gallium phosphide, interstitial boron, defect charge +1, carrier-phonon scattering not included
functional: HSE06 (partly with r²SCAN force constants) + T-matrix and Boltzmann transport
remark: the same calculation in r2SCAN missed its lab check on dopants that give free carriers; the defect's scattering is probably a little low; from a small supercell, whose images affect the defect strongly
κ_ph (T = 300 K, n_def = 1 × 10¹⁷ cm⁻³): 112 W/(m K)
κ_lat(300 K) at a defect concentration of 1×10¹⁸ cm⁻³: 101 W/(m K)
phononic thermal conductivity at 300 K with 1 × 10¹⁹ defects per cubic centimetre: 65.2 W/(m K)
κ_latt(300 K) at a defect concentration of 1×10²⁰ cm⁻³: 30.4 W/(m K)
phononic thermal conductivity at 300 K with 1 × 10²¹ defects per cubic centimetre: 12.0 W/(m K)

reaction Si2H6* → 2 SiH3* on Ru/Si-terminated CsCl-type RuSi(110) precovered with 3.1 PF3 per nm², simulation cell of 0.97 nm² in the surface plane
functional: harmonic transition-state theory on RPBE//rev-vdW-DF2
remark: the barrier may be too low, as DFT didn't follow the whole path
log10 k_b (s⁻¹ per site, unit coverages) at 300 °C: -0.5
log10 of the reactive sticking probability at 300 °C, assuming no blocking by the layer: -8.7

the reaction Rh(hfac)(CO)2* → Rh(CO)2* + hfac* on Rh(100), hfac: hexafluoroacetylacetonate
functional: harmonic transition-state theory on optB88-vdW//rev-vdW-DF2
remark: the same calculation in rev-vdW-DF2 missed its lab check on barriers; the saddle has no imaginary mode on a rigid slab; the barrier may be too low, as DFT didn't follow the whole path
log10(k_f/s⁻¹) at 200 °C: 3.9
log10(k_f/s⁻¹) at 300 °C: 5.5
log10(k_f/s⁻¹) at 400 °C: 6.7
log10 k_b (s⁻¹ per site, unit coverages) at 300 °C: 5.5
log10 of the reactive uptake coefficient per gas-surface collision at T = 300 °C: 0.0

tantalum nitride (space group P-62m), interstitial phosphorus, kick-out configuration with P on the N site, in equilibrium with 1 bar P2, provided no compound precipitates
functional: DFT (r2SCAN)
remark: not checked against measurements; the small cell strains the interstitial, raising its energy
log₁₀ solubility of P (P/host atomic ratio) at 100 °C: -57.5
log₁₀ solubility of P (P/host atomic ratio) at 400 °C: -34.1
log₁₀ solubility of P (P/host atomic ratio) at 800 °C: -23.1

H-covered Ge(111) with one adatom bound to each topmost Ge, etch step (*Ge)SiBr3 + HCl(g) → *GeH + SiBr3Cl(g) (HCl breaking the last Si-Ge back bond), periodic slab with a lateral area of 1.25 nm²
functional: transition-state theory on HSE06-D3(BJ)//r²SCAN+rVV10 with a ωB97M-V cluster correction
remark: r2SCAN+rVV10 missed its lab check on barriers
common logarithm of the rate in s⁻¹ per empty site for crossing the barrier from the gas at 1 Torr and 25 °C: -33.4
common logarithm of the rate in s⁻¹ per empty site for crossing the barrier from the gas at 1 Torr and 250 °C: -17.9
common logarithm of the rate in s⁻¹ per empty site for crossing the barrier from the gas at 1 Torr and 600 °C: -9.5
log10 of the rate constant in s⁻¹ for reaction from the adsorbed state at 25 °C: -28.4
log10 of the rate constant in s⁻¹ for reaction from the adsorbed state at 250 °C: -11.6

O-deficient site (V_O) with 2 H added, close to the a-Al2O3/a-SiO2 interface, in the amorphous Al2O3, 2.6 Å away from interface 1
functional: HISS
remark: one site in one model; a nearby site is lower; a lower state of another sort isn't counted; a lower structure may be missing; the passivant doesn't stay bonded at the defect; includes a wider rearrangement of the stack; not checked against measurements
E_b relative to 2 free H atoms (positive if bound), at fixed charge q = +2: 5.62 eV
binding energy of 2 H relative to free atoms (positive = bound), with the Fermi level at midgap of amorphous Al2O3: 5.62 eV

Co(iPr-dad)2 adsorbed on Co/Si-terminated CoSi(100) precovered with 1.9 N(CH3)2 per nm², 1.56 nm² cell, iPr-dad: 1,4-diisopropyl-1,4-diazabutadiene
functional: rev-vdW-DF2
remark: this method missed its lab check on clean surfaces
ΔE_ads (negative for stable adsorption): -1.35 eV
ΔE_ads relative to the clean surface (positive = weaker adsorption): 0.82 eV

Ir (space group Fm-3m), cleavage through a sheet of Se on Ir sites in the (111) plane, 3.91 Se per nm² or 1 per 4 primitive cells of the plane, neutral cell, cut between atomic planes 2.22 Å apart
functional: r²SCAN+rVV10 on r²SCAN geometries
remark: the same calculation in r2SCAN missed its lab check
change in relaxed ideal work of fracture per Se atom (energy at the new surface minus that in the bulk, negative if embrittling): -2.94 eV
relative change in relaxed work of separation with respect to the pure crystal: -31.2 %

a 3-atom Pd cluster on monolayer 1T-SnS2, lowest form found, unreacted with the surface
functional: DFT (PBEsol)
remark: the same calculation in r2SCAN+rVV10 missed its lab check; rests on an intact structure that is metastable against reacting with the surface; a cluster changed between flat and heaped in this method
energy per atom to break the cluster up completely into isolated adatoms on the surface: -0.29 eV
single-atom removal energy, referenced to an isolated adatom on the surface: -0.23 eV
E_form per atom (vs. bulk metal): 0.86 eV
per-atom atomisation energy of the adsorbed cluster into gas-phase atoms, leaving the clean slab: 3.59 eV

near-interfacial V_O defect with one N atom added, a-HfO2 on a-Al2O3, in the amorphous Al2O3, 0.1 Å away from interface 1
functional: DFT (r2SCAN)
remark: one site in one model; includes a wider rearrangement of the stack; not checked against measurements
binding energy of N relative to a free N atom (positive if bound), charge state -1 before and after binding: 9.35 eV
binding energy of N relative to a free N atom (positive if bound), Fermi level at the CBM of amorphous HfO2: 9.35 eV

a bilayer of HfSSe (Se-Hf-S from the bottom) on HfS2 sliding from AbC AbC to AbC BcA stacking, sites lettered from the bottom, anions in capitals, strained to a common lattice
functional: DFT (LDA)
remark: not checked against measurements
lattice constant a: 3.591 angstrom
change in electrostatic potential difference across the slab (vacuum above minus vacuum below): 45.9 mV
2D switchable OOP polarization (half the absolute change in dipole moment per area): 0.203 pC/m
sliding barrier starting from the AbC AbC stacking configuration: 39.93 meV per unit cell
sliding barrier per area out of AbC AbC stacking: 3.576 meV/Å²
barrier for layer sliding away from the AbC BcA registry: 1.28 meV per unit cell

2-atom tantalum cluster adsorbed on the α-cristobalite SiO2(101) surface bearing 2.4 trimethylsiloxy and 2.4 OH groups per nm², not reacted with the substrate
functional: r²SCAN+rVV10
remark: this method missed its lab check; may include a change of the surface itself; an atom lies within the surface; rests on an intact structure that is metastable against reacting with the surface; the flat form isn't level
heaped or upright form energy, taken relative to the flat-lying form: 0.89 eV

polar orthorhombic Pca21 phase of HfO2 in which lanthanum replaces 12.5% of the cations, filling consecutive cation planes normal to c one at a time, and 3.12% of the oxygen atoms are removed for charge balance, Hf28La4O62 periodic cell, no epitaxial constraint, relaxed lattice
functional: DFT (LDA)
remark: the polar phase is strongly distorted
mean static dielectric constant at fixed strain: 23.0
κ along the long axis a (static, fixed strain): 22.2
static dielectric tensor component ε_22 at constant strain: 23.9
clamped static relative permittivity along the polar axis c: 22.9

amorphous In-Ga-O with In:Ga = 1:1, Ga atom (neighbours O at 1.81, 1.82 and 1.83 Å; H at 1.74 Å; nearest metal Ga at 2.90 Å; 1.74 Å from the defect) at an O vacancy holding one H (charge +1; as H on metal; the missing O was bonded to 1 In and 2 Ga; nearest metals Ga at 1.9 Å, Ga at 1.9 Å, In at 2.4 Å, In at 3.4 Å and Ga at 3.5 Å)
functional: HSE06 on r²SCAN geometries
remark: such values missed their lab check; a learned potential made the glass
⁷¹Ga NMR quadrupolar coupling parameter C_Q: 22.5 MHz
EFG asymmetry parameter η: 0.61

Hf0.75Zr0.25O2 with the monoclinic P21/c structure, Ba acceptors on 6.25% of the cation sublattice, O-site vacancies (3.12%) providing charge compensation, fully relaxed, single Hf23Zr7Ba2O62 SQS
functional: hybrid DFT (HSE06)
remark: not checked against measurements
mean optical dielectric constant: 4.29

SiO2/Si3N4, Si atom (bonded to 3 O at 1.63 to 1.65 Å and 1 N at 1.71 Å; 0.0 Å from the defect's centre; 1.0 Å into the amorphous Si3N4 from the interface) at a regular Si atom (as a self-trapping site) (charge -2; 1.0 Å into the amorphous Si3N4 from the interface) in a stack
functional: PBEsol ΔSCF on HSE06 geometries
remark: atoms' shifts narrowly missed their lab check; one small model of the interface; a lower structure may be missing; the frozen core made Si's shifts 12% too large in test molecules
E_B(Si 2p, with defect) − E_B(Si 2p, same atom without defect): -1.20 eV
initial-state contribution to the Si 2p core-level shift relative to the same atom without the defect: -1.15 eV
ΔE_B^final(Si 2p), screening term only, vs. the same atom without the defect: -0.05 eV

a 6-layer stack of BN in Ab Bc Ca Ab Bc Ab stacking, sites lettered from the bottom, anions in capitals
functional: r²SCAN+rVV10
van der Waals gap between the facing atomic planes of layers 1 and 2 from the bottom: 3.277 angstrom
van der Waals gap between the facing atomic planes of layers 2 and 3 from the bottom: 3.263 angstrom
van der Waals gap between the facing atomic planes of layers 3 and 4 from the bottom: 3.261 angstrom
van der Waals gap between the facing atomic planes of layers 4 and 5 from the bottom: 3.263 angstrom
van der Waals gap between the facing atomic planes of layers 5 and 6 from the bottom: 3.277 angstrom

polar orthorhombic hafnium oxide (space group Pca2_1), strontium–carbon complex (Sr_Hf–C_O), most favourable atomic arrangement for each defect charge
functional: hybrid DFT (HSE06)
remark: the supercell may bias an open shell's anisotropy; not checked against measurements
strain derivative of the defect formation energy, dE_f/dε, for biaxial tension in the (001) plane, q = +1, E_F at the VBM: -223 meV/%
first derivative of the defect formation energy with respect to tensile strain, [100] uniaxial stress, q = +1, Fermi level pinned at the top of the valence band: -121 meV/%

polar orthorhombic (Pca21) Hf0.5Zr0.5O2 with Ba on 6.25% of the cation sites and Ta on 12.5% of the cation sites, stress-free, one quasi-random Hf13Zr13Ta4Ba2O64 cell, uniform polarization reversal with the polar and spacer layers swapping roles
functional: r²SCAN+rVV10
remark: not checked against measurements; another path to the same state is lower
ferroelectric switching barrier: 63.9 meV per formula unit

the reaction CH3OH* + Cl* → CH3O* + HCl* on Mo(110) precovered with 8.9 Cl per nm², 1.12 nm² cell
functional: r²SCAN+rVV10//rev-vdW-DF2
remark: the same calculation in rev-vdW-DF2 missed its lab check on clean surfaces' barriers; the saddle has no imaginary mode on a rigid slab
barrier height from the separately adsorbed reactants: 0.69 eV

amorphous indium gallium zinc oxide with an atomic ratio of In:Ga:Zn = 2:1:2, O atom (bonded to 1 In, 1 Ga and 2 Zn; 3.24 Å from the defect) at interstitial H (charge -1; as H on metal; nearest metals In at 1.8 Å, Zn at 1.9 Å, Ga at 2.7 Å, Zn at 2.8 Å and In at 3.6 Å)
functional: HSE06 on r²SCAN geometries
remark: such values missed their lab check; a learned potential made the glass; usually not the lowest form at this charge; includes a lasting rearrangement of the glass
¹⁷O quadrupole coupling constant (C_Q): -4.09 MHz

amorphous indium gallium zinc oxide with an atomic ratio of In:Ga:Zn = 2:1:3, In atom (bonded to 4 O; 3.44 Å from the defect) at interstitial H (charge -1; as H on metal; nearest metals Zn at 1.9 Å, In at 1.9 Å, Zn at 2.1 Å, Zn at 2.2 Å and In at 3.4 Å)
functional: LAK on r²SCAN geometries
remark: such values missed their lab check, which had only other elements; a learned potential made the glass; usually not the lowest form at this charge; includes a lasting rearrangement of the glass
¹¹⁵In NQCC (C_Q): -281 MHz

cubic diamond (carbon), substitutional iron impurity, charge +1, spin 1/2, about D2d symmetry, nucleus: Fe with 4 C at 1.75 Å, part of the defect and with the most spin
functional: hybrid DFT (HSE06)
spin density integrated over the atom's Voronoi cell: 1.228 electrons
s-projected spin magnetization within the atom's PAW sphere: 0.011 electrons
p contribution to the site's PAW-sphere spin magnetisation: -0.027 electrons
N_d↑ − N_d↓ in the atom's PAW sphere: 1.208 electrons

Sb on Si's site with added H near the interface of nitrided SiO2 on the polar faces of 4H-SiC, nitrided SiO2/4H-SiC interface 1 (Si face, (0001)), 3.1 Å into the 4H-SiC
functional: DFT (r2SCAN)
remark: one site in one model; its depth differs with its charge; not checked against measurements
ΔE_b (positive if bound) with respect to H_i 4.9 Å deep in the 4H-SiC, E_F = E_VBM(4H-SiC): 1.24 eV
dissociation energy to interstitial H 4.9 Å inside the 4H-SiC, Fermi level at the middle of the 4H-SiC band gap: 2.55 eV
energy gained by moving H from an interstitial site 4.9 Å into 4H-SiC to the bound site, E_F at the conduction-band edge of 4H-SiC: 2.55 eV

gaseous MgCp(SiMe3)⁻, doublet, anion of: (cyclopentadienyl)(trimethylsilyl)magnesium
functional: ωB97X-D3(BJ)
remark: the ion is at best metastable
charge on the Mg atom from Hirshfeld population analysis (HPA): 0.04 e
q_Hirshfeld(Cp): -0.55 e
Hirshfeld charge on the trimethylsilyl ligand: -0.49 e
Hirshfeld spin population on the Mg atom: 0.66
Hirshfeld spin population ρ_s(Cp): 0.15
Hirshfeld spin population on the trimethylsilyl ligand: 0.19

clean rutile SnO2(110) slab, ordered monolayer of the phosphonic acid C8H19O3P (R-PO(OH)2 → RPO3H* + H*, R = octyl, H* on a surface anion), 3.11 × 10¹⁴ molecules/cm², 2 per cell
functional: optB88-vdW on rev-vdW-DF2 geometries
remark: this kind of calculation missed its lab check; sensitive to the slab's thickness; such changes were mostly too negative; a proton has passed between the heads, so the equation gives their average form
ΔΦ (vacuum level shift, no band bending): -1.38 eV

Cl_S-doped HfS2 (P-3m1) at 2.08% site fraction, 6.2×10²⁰ Cl/cm³, bulk layered material, ordered neutral dopants, lattice constants fixed at pristine r2SCAN+rVV10 values, SOC neglected
functional: HSE06 on r²SCAN+rVV10 geometries
remark: this method missed its lab check
rigid-band conductivity effective mass of the pure host at the same free-electron density: 0.663 m0
unscreened plasmon energy of the undoped host at matched electron density in the rigid-band approximation (RBA): 1.14 eV

(100)-oriented Si (2×1 reconstruction, starting termination of one H per dimer atom, subsequent HCl uptake of 5.1 nm⁻²), recoil ejection of Cl from the surface, kick along the outward normal to the Cl atom, which has 1 Cl-Si bond to the surface and is outermost, 1.18 nm² cell at 0 K, one trajectory after a recoil of 4.585 eV, the departing fragment being the kicked atoms with any ligands that hung on them, less any that have broken away
functional: r²SCAN molecular dynamics
highest inward force on the departing fragment: 2.72 eV/Å
rise of the departing fragment at the greatest force: 1.91 angstrom

bare wurtzite ZnO(10-10), C atom (in C6H18HfN3; bonded to 3 H and N; one of 6 alike) of the adsorbed product of the step Hf(NMe2)4 → Hf(NMe2)3* + NMe2*, coverage 0.75 per nm²
functional: PBEsol ΔSCF on r²SCAN+rVV10 geometries
remark: not checked against measurements; the product may have lower forms
core-level shift of C 1s, referenced to C bonded to 3 H and N in isolated Hf(NMe2)4, mean of 8 such atoms: -0.10 eV

zinc-blende ZnSe (space group F-43m), Mo on Zn's site
functional: r²SCAN with HSE06 band edges
remark: less sure for a partly filled d or f shell; the host's gap may be too narrow
(+2/+1) defect level above the top of the valence band: 0.91 eV
(+2/+1) defect level below the bottom of the conduction band: 1.51 eV

4H-silicon carbide, substitutional aluminum impurity at the carbon site, cubic-like C lattice site (k), N↑ − N↓ = 1 at charge +2 and 2 at charge +1 (moments in μB), local-minimum but not lowest-energy structure at charge +1
functional: DD-r²SCAN
remark: the same atoms are lower as another defect; the spin is unsure; such values missed their lab check
vertical transition energy for radiative electron capture, initial charge state +2: 1.30 eV
vertical photoionisation energy for electron release from charge state +1: 3.03 eV
photon energy of vertical emission on hole capture at charge +1, if radiative: 0.47 eV
vertical valence-band-to-defect transition energy, initial charge +2: 2.20 eV

reaction Ru(Me-amd)2(CO)2(g) + 3/2 SiH4(g) → Ru(s) + 3/2 SiH3N(C(CH3)(NCH3))(CH3)(g) + 1/2 C2H6(g) + CH2NH(g) + 2 CO(g), Me-amd: N,N'-dimethylacetamidinate
functional: rev-vdW-DF2
remark: this method missed its lab check, putting depositions too far uphill
ΔE_elec of reaction: 1.52 eV
ΔG at 200 °C with each gas at 1 bar: -0.42 eV
ΔG at 300 °C with each gas at 1 bar: -0.81 eV
ΔG at 400 °C with each gas at 1 bar: -1.20 eV